Computed values

| Crystal | Symmetry | Case | Theory | Result |
|---|---|---|---|---|
| InLiO6P2 | C2, monoclinic | - | LDA | theoretical smallest direct gap 2.399 eV |
| FO2Ta | P42/mmc, tetragonal | (001) plane strained biaxially by -3% | PET-OMat-S (machine-learned potential) | energy relative to the unstrained cell 45.17 meV/atom; mean in-plane stress, positive in tension -16.95 GPa |